compound & symmetry & case & method & calculated smallest direct gap [eV] \\
\hline
triclinic Al2Ge4O11 & No. 2 & uniaxial strain ∥ [010]: +1%, transverse dimensions constant & HSE06@PBE & 4.208 \\